Simulation summary

## S1 Sn3 (Pmm2), (010)-oriented surface
r2SCAN meta-GGA results
non-dissociative CO₂ adsorption energy with the r2SCAN functional: -0.16 eV

## LiCu2Sn (P63/mmc), (11-20) surface
r2SCAN meta-GGA results
non-dissociative CO₂ adsorption energy with the r2SCAN functional: -0.72 eV

## B2 Ni3 Zn1 (C2/m), (001)-oriented surface
r2SCAN meta-GGA results
non-dissociative CO₂ adsorption energy with the r2SCAN functional: -0.65 eV

## GdHg (Pm-3m), (110) surface
r2SCAN meta-GGA results
non-dissociative CO₂ adsorption energy with the r2SCAN functional: -2.42 eV

## Ca1 Cu4 Sn2 (I4/mcm), (100)-oriented surface
r2SCAN meta-GGA results
non-dissociative CO₂ adsorption energy with the r2SCAN functional: -0.66 eV

## Eu3Ti2O5 (Immm), (001) surface
r2SCAN meta-GGA results
non-dissociative CO₂ adsorption energy with the r2SCAN functional: -1.58 eV

## Al2 Zn1 (P-3m1), (0001)-oriented surface
r2SCAN meta-GGA results
non-dissociative CO₂ adsorption energy with the r2SCAN functional: -0.19 eV

## As4 Sr1 Th3 (Pmmm), (010)-oriented surface
r2SCAN meta-GGA results
non-dissociative CO₂ adsorption energy with the r2SCAN functional: -1.90 eV

## La5 Sb4 Te1 (Immm), (010)-oriented surface
r2SCAN meta-GGA results
non-dissociative CO₂ adsorption energy with the r2SCAN functional: -1.14 eV

## ZrNi4Sn (F-43m), (100) surface
r2SCAN meta-GGA results
non-dissociative CO₂ adsorption energy with the r2SCAN functional: -1.49 eV

## Ge2 W1 (I4/mmm), (001)-oriented surface
r2SCAN meta-GGA results
non-dissociative CO₂ adsorption energy with the r2SCAN functional: -0.07 eV

## Ba1 Bi1 In1 (P3m1), (11-20)-oriented surface
r2SCAN meta-GGA results
non-dissociative CO₂ adsorption energy with the r2SCAN functional: -0.78 eV